Calculations on BaCaNb2B8 (Immm) with r2SCAN (remark: without LO-TO splitting) yield a maximum zone-center phonon frequency (no LO-TO splitting) of 798 cm^-1.